Computed values

We ran r2SCAN meta-GGA on largely disordered BaZr on amorphous HfO2 with 4.5 O/nm² between them (remark: a learned potential made the glass; this method failed its lab check) and found that its effective metal work function is 3.299 eV. When NiTi on amorphous HfO2 is calculated with r2SCAN meta-GGA (remark: a learned potential made the glass; this method failed a lab check: effective work function on HfO₂), the effective metal work function is 3.618 eV. We ran r2SCAN meta-GGA on Al3Ir on amorphous Al2O3 (remark: a learned potential made the glass; this method failed a lab check: effective work function on HfO₂) and found that its effective metal work function is 3.714 eV. We ran r2SCAN meta-GGA on the largely disordered Zn$_3$W/a-HfO$_2$ interface, with 4.5 O/nm² at the interface (remark: a learned potential made the glass; this method failed its lab check) and found that its effective metal work function is 4.563 eV. When Sr on amorphous Al2O3 is calculated with r2SCAN meta-GGA (remark: a learned potential made the glass; this method failed a lab check: effective work function on HfO₂), the effective metal work function is 3.336 eV. We ran r2SCAN meta-GGA on crystalline Hf3Ti on amorphous HfSiO4 with 7 O/nm² between them (remark: a learned potential made the glass; this method failed its lab check) and found that its effective metal work function is 3.715 eV. We ran r2SCAN meta-GGA on SbW on amorphous HfO2 (remark: a learned potential made the glass; this method failed a lab check: effective work function on HfO₂) and found that its effective metal work function is 4.467 eV. We ran r2SCAN meta-GGA on In3Ru on amorphous ZrO2 (remark: a learned potential made the glass; this method failed a lab check: effective work function on HfO₂) and found that its effective metal work function is 3.964 eV. When crystalline Nb3Pt on amorphous HfSiO4 with 4.5 O/nm² between them is calculated with r2SCAN meta-GGA (remark: a learned potential made the glass; this method failed its lab check), the effective metal work function is 4.295 eV. When the crystalline MoVN$_2$/a-Al$_2$O$_3$ interface, with 4.5 O/nm² at the interface is calculated with r2SCAN meta-GGA (remark: a learned potential made the glass; this method failed its lab check), the effective metal work function is 5.523 eV. When the crystalline Sc/a-Al$_2$O$_3$ interface, with 4.5 O/nm² at the interface is calculated with r2SCAN meta-GGA (remark: a learned potential made the glass; this method failed its lab check), the effective metal work function is 3.105 eV. We ran r2SCAN meta-GGA on the crystalline Zr$_3$ScN$_4$/a-ZrO$_2$ interface (remark: a learned potential made the glass; this method failed its lab check) and found that its effective metal work function is 3.368 eV. When the TiW/a-SiO$_2$ interface is calculated with r2SCAN meta-GGA (remark: a learned potential made the glass), the effective metal work function is 3.731 eV and the work function of the separated electrode is 3.519 eV. We ran r2SCAN meta-GGA on the largely disordered Cd/a-HfO$_2$ interface, with 4.5 O/nm² at the interface (remark: a learned potential made the glass; this method failed its lab check) and found that its effective metal work function is 4.820 eV. When MgZr on amorphous ZrO2 is calculated with r2SCAN meta-GGA (remark: a learned potential made the glass; this method failed a lab check: effective work function on HfO₂), the effective metal work function is 3.623 eV. When the largely disordered PtTl/a-HfO$_2$ interface, with 2 O/nm² at the interface is calculated with r2SCAN meta-GGA (remark: a learned potential made the glass; this method failed its lab check), the effective metal work function is 5.230 eV.